DFT results

crystal & system & functional & remark & result \\
\hline
Cr-substituted AlN in the zinc blende structure, with a Cr cation site fraction of 4.17% & σ = 0, single SQS configuration, Al$_{46}$Cr$_{2}$N$_{48}$ & r²SCAN+rVV10 & - & effective coordination number of aluminum 4.0; mean bond length at Al sites 1.891 Å; effective coordination number of chromium 4.0; mean bond length at Cr sites 1.957 Å; effective coordination number of nitrogen 4.0; mean bond length at N sites 1.893 Å \\
amorphous Al$_{2}$O$_{3}$ surface bearing 7.2 OH groups per nm² & reaction O-H* + WCl5 → O-WCl4* + HCl at a full inhibitor layer of acetylacetone (enol) (bound by Hacac + OH* → C5H7O2* + H2O; 3.6 per nm²), less one molecule per cell,, lateral cell area: 1.11 nm² & r²SCAN+rVV10 & one patch of a glass that a learned potential made; the slab has a lower form & QTAIM charge of the reacting O atom at the transition state -1.03 e; QTAIM charge of the reacting H atom at the transition state 0.55 e; QTAIM charge of the reacting W atom at the transition state 2.38 e; QTAIM charge of the reacting Cl atom at the transition state -0.63 e \\
reaction Mo((CH3)3CN)2(N(CH3)2)2(g) + 8 H2O(g) → Mo(s) + 2 CH3C(CH2)CH3(g) + 4 CO2(g) + 15 H2(g) + 2 N2(g) & - & rev-vdW-DF2 & this method missed its lab check, putting depositions too far uphill & electronic reaction energy ΔE$_{r}$ 7.37 eV; Δ$_{r}$G at 200 °C, p$_{i}$ = 1 bar for every gas -3.85 eV; Δ$_{r}$G at 300 °C, p$_{i}$ = 1 bar for every gas -5.56 eV; Δ$_{r}$G at 400 °C, p$_{i}$ = 1 bar for every gas -7.30 eV \\
ZnO (P63mc) with H on 2.08% of the O sites (8.8×10²⁰ cm⁻³) & periodic array of neutral dopants, at the undoped r2SCAN lattice, site symmetry 3m, no spin-orbit coupling & LAK on r²SCAN geometries & not checked against measurements; another form is close in energy, and other methods may prefer it & Fermi level relative to the conduction band minimum of the undoped host at the same electron concentration with a jellium background 1.026 eV \\
H interstitial in 2:1:3 (In:Ga:Zn) amorphous In-Ga-Zn oxide & - & DD-PBE0 & a learned potential made the glass; not checked against measurements; some of its traps are shallow in r2SCAN, and may ionise in a larger cell & σ of ε(+1/-1) over sites 0.21 eV; σ of ε(+1/-1) over sites, after any downhill hop at each charge 0.22 eV \\
Si & interstitial rhenium atom (Re$_{\mathrm{i}}$), net magnetization 0 μB (q = +1), 1 μB (q = 0) & HSE06 & such values missed their lab check & relaxation energy in charge state +1, from the equilibrium geometry of charge state 0 0.02 eV; dimensionless Huang–Rhys coupling constant S for the defect relaxing in charge state +1 from its charge 0 geometry 0.72; ħΩ (charge +1, +1/0 configuration coordinate) 30 meV; relaxation energy in charge state 0, from the equilibrium geometry of charge state +1 0.02 eV; dimensionless Huang–Rhys coupling constant S for the defect relaxing in charge state 0 from its charge +1 geometry 0.71; ħΩ (charge 0, +1/0 configuration coordinate) 30 meV \\
β-Si$_{3}$N$_{4}$(0001) with NH$_{2}$ and NH coverages of 6.0 and 6.0 nm⁻² & band of the antisymmetric C-H stretch of CH3 bonded to Si (2 modes per cell) at the reacting site after the step N-H* + SiMe2(NMe2)2 → N-SiMe(NMe2)2* + CH4, lateral cell size 1.5 nm² & PBEsol & not checked against measurements; the product may have lower forms; rough, from few k-points & IR intensity per cell summed over both in-plane directions 14 km/mol \\
gas-phase negative ion formation via e⁻ + AlFCl$_{2}$ → AlFCl⁻ + Cl & - & ωB97M-V//ωB97X-D3(BJ) & not checked against measurements & 0 K thermochemical limit for the reaction 2.75 eV \\